{"compound": "Cd2 Mg2 Se1 Te3", "space_group": "R3m", "system": "Bi dopant on a Te site (Bi_Te) (site 1 of 3), substitution level 1/12", "method": "r2SCAN+rVV10", "remark": "doubtful: the moment doesn't fit the electron count, so bands are partly filled on this k-mesh", "calculated largest eigenvalue gap in the neighborhood of the Fermi level [eV]": 0.748, "calculated HOMO-LUMO gap [eV]": 0.000}